Compound	Symmetry	System	Method	Remark	Calculated smallest direct gap [eV]
monoclinic InScLa2O6	P21/c	at 6 GPa	HSE06	-	5.528
orthorhombic silicon diselenide (SiSe2)	Ibam	-	LDA	-	2.317
monoclinic C6H2Br4	P21/c	on the lattice of C6H2Cl4	HSE06+D3(BJ)	-	4.375
Mg2Al2O5	P63/mmc	-	TASK	-	6.039
tetragonal niobium disulfide (NbS2)	I41/a	-	vdW-DF-C09	doubtful: the gap is so narrow that the bands may be crossed or inverted	0.156
Cs2Pb2AsP	R3m	-	GW (G0W0@PBE)	-	0.867
BeAs2	C2/c	-	revPBE0	-	1.791
orthorhombic aluminum tetraoxycarbide (Al4CO4)	Cmc21	-1% biaxial strain in the (001) plane	GW (G0W0@PBEsol)	-	6.002